Calculated properties

crystal, symmetry, functional, DOS within ~0.4 eV of EF [states/eV per atom]
ReMo3S8, No. 187, rSCAN, 0.241
AsP2, No. 205, r²SCAN+rVV10, 0.295